According to CCSD(T)//ωB97X-D3(BJ), the gas-phase dissociation Et2S2 → CH3CH2SSCH2CH2 + H (parent molecule: diethyl disulfide) (remark: not checked against measurements) has a bond dissociation energy D_0 of 4.26 eV.
At the DFT (r2SCAN) level, 4H-Ag (P63/mmc) (r2SCAN structure) shows an average carrier speed at the Fermi level of 14.7 ×10⁵ m/s.
At the HSE06 ΔSCF on r2SCAN geometries level, the complex formed by a Ge-for-Si substitution and a N-site vacancy in β-silicon nitride (charge -3, on the N site with 3 Si at 1.73 to 1.74 Å, atom: Si with 3 N at 1.76 to 1.81 Å and 1 Ge at 2.36 Å, 1.7 Å from the defect) (remark: such values missed their lab check; the frozen core may make Si's shifts 10 to 20% too large) shows a Si 2p BE shift vs. pristine crystal of -3.03 eV.
At the rev-vdW-DF2 level, an ordered monolayer of the carboxylic acid C12H24O3 (R-COOH → RCOO* + ½ H2, R = 11-hydroxyundecyl) on pristine Ru(0001) (4.54 molecules per nm², 2 per cell) (remark: this kind of calculation missed its lab check; such changes were mostly too negative) shows a Φ_coated − Φ_uncoated of -1.88 eV.